DFT results

- CsDy2Cu3S5 (Cmcm): HSE06 (remark: 4f levels left out) theoretical minimum vertical gap between the valence and conduction bands 2.41 eV